Computed values

[r²SCAN] Al2PuAmO6 (Cm): energy of formation = -3.37 eV/atom
[r2SCAN+U] CrV(PO4)2F2 (P-1): energy of formation = -2.48 eV/atom
[r²SCAN] ordered LaNiSb0.5P0.5 (P-6m2): energy of formation = -1.07 eV/atom
[r²SCAN] IrPd4Zn5 (P4/mmm): energy of formation = -0.53 eV/atom
[r²SCAN] Tl6RuO6 (R-3): energy of formation = -0.84 eV/atom
[r²SCAN] Y2Ru2Sn (Immm): energy of formation = -0.50 eV/atom
[r2SCAN+rVV10] Cs4Y3NpSe8 (R-3m): energy of formation = -1.98 eV/atom
[r2SCAN+rVV10] SrBiAs (P21/m): energy of formation = -0.83 eV/atom
[r²SCAN] SrAg2ZnIn (Imm2): energy of formation = -0.27 eV/atom
[r2SCAN+rVV10] NaAgCdCl4 (Imma): energy of formation = -1.40 eV/atom
[r2SCAN+U] CoAlF6 (P-1): energy of formation = -2.99 eV/atom
[r²SCAN] Cu2Al6O5(BO3)4 (Cm): energy of formation = -2.71 eV/atom
[r²SCAN] VMoB (Pnma): energy of formation = -0.56 eV/atom
[r2SCAN+U] CeCr2VO6 (R3): energy of formation = -2.72 eV/atom
[r2SCAN+U] Ra2YbMoO6 (R-3m): energy of formation = -2.93 eV/atom
[r²SCAN] CsRb2PaO4 (C2/m): energy of formation = -2.60 eV/atom
[r²SCAN] ordered Ba0.75Sr0.25B6 (P4/mmm): energy of formation = -0.51 eV/atom
[r²SCAN] SrMg3Zn2 (C2/m): energy of formation = -0.14 eV/atom
[r2SCAN+rVV10] RbAgPuCl5 (C2/c): energy of formation = -1.95 eV/atom
[r²SCAN] Sr2Cu3P4 (Ibam): energy of formation = -0.73 eV/atom
[r²SCAN] SrCu4Ag (Cmmm): energy of formation = -0.07 eV/atom
[r²SCAN] Ag2Zn(CO3)2 (C2/m): energy of formation = -1.11 eV/atom
[r²SCAN] YNi2Al9 (I41/amd): energy of formation = -0.37 eV/atom
[r2SCAN+U] MnScIrO6 (P-31c): energy of formation = -1.92 eV/atom
[r²SCAN] Cs2Na(NH2)3 (P42/m): energy of formation = -0.41 eV/atom
[r²SCAN] Zr3Ta3N (Fd-3m): energy of formation = -0.51 eV/atom
[r2SCAN+rVV10] KH2SCl (Pmma): energy of formation = -0.98 eV/atom
[r2SCAN+U] CuFeO3 (R-3): energy of formation = -1.17 eV/atom
[r²SCAN] Ru3Pt (P-6m2): energy of formation = 0.00 eV/atom
[r²SCAN] Sr2Cu4ZnGe3 (P-4m2): energy of formation = -0.34 eV/atom
[r2SCAN+rVV10] La[B(OH)4](SO4)·H2O (P-1): energy of formation = -1.86 eV/atom
[r²SCAN] Sc5IrPd2 (I4/mcm): energy of formation = -0.75 eV/atom